Within MACE-MPA-0 (machine-learned potential), Zn2ScAl3O8 in R-3m, #166 is found to have a formation energy of -2.8 eV per atom. Within DFT (PBEsol), Ge3Si2C3 in P3m1, #156 (remark: doubtful: it includes the strain energy of another functional's geometry) is found to have a formation energy of 0.4 eV per atom. spinel CdIn2O4 was studied in DFT-LDA (remark: doubtful: it includes the strain energy of another functional's geometry), where its formation energy equals -1.6 eV per atom. Rb5LiS6 in Amm2, #38 was studied in DFT (PBE), where its formation energy equals -0.9 eV per atom. Within r²SCAN+rVV10, HfSe2 in P63/mmc, #194 is found to have a formation energy of -1.4 eV per atom. Within DFT (PBE), ordered Zr0.5Ti0.5As in P3m1, #156 (P3m1-ordered, unlike-pair fraction 32%) (remark: doubtful: it includes the strain energy of another functional's geometry) is found to have a formation energy of -1.0 eV per atom. Experiment gives SiO2 (P41212) a formation enthalpy of -909.5 kJ/mol (α-cristobalite, 298 K). alpha-cristobalite SiO2 in P41212 was studied in WC, where its formation energy equals -2.8 eV per atom. Within DFT (PBEsol), IrNiCu in P3m1, #156 is found to have a formation energy of 0.1 eV per atom.